Calculated properties

Q: What does transition-state theory on r2SCAN+rVV10 give for the reaction Br* + H* → HBr(g) (recombinative desorption) at two neighbouring rebonded atoms at a step's foot (Si-Br and Ge-H) on otherwise Cl-covered Si(001)-2×1 with rebonded SB steps (4.73 nm² cell) (remark: this method missed its lab check on barriers; the products lie above the transition state; the saddle may be that of another motion)?
A: The log10(k/s⁻¹) at 400 °C is -3.7, the log10(k/s⁻¹) at 600 °C is 0.4, the log10(k/s⁻¹) at 800 °C is 2.9 and the log10(k/s⁻¹) at 1000 °C is 4.7.

Q: What does RPBE//r2SCAN+rVV10 give for the reaction SiH3(g) + Cl* → SiH3Cl(g) (abstraction by a radical) at a surface Ge atom on Cl-covered Ge(001)-2×1 (2.56 nm² cell) (remark: not checked against measurements; an electron probably moves on adsorption; the surface has already gained unpaired spins)?
A: The adsorption energy before reaction (negative if bound) is -0.15 eV.